First-principles data

formula  space group  system  functional  V/N [Å³ per atom]
Al10Co3NiTi2  Amm2  +1.6% uniaxial strain along [010]  EAM (force field)  15.5
B2NSb  R3m  -  r2SCAN  12.2
GePdS  Pca21  -  optPBE-vdW  17.9
Pb4Ti7  R-3m  -  MACE-MPA-0 (machine-learned potential)  19.9
ZnY2Pd3  P4/mmm  -1% biaxial strain in the (001) plane  LDA  17.7
FePt2  I41/amd  spins ferromagnetic  PBEsol  14.0
AgCu5  P-62m  -  BLYP  13.5
ordered In2Se0.5S0.5  R-3m  at 2 GPa  HSE06  25.2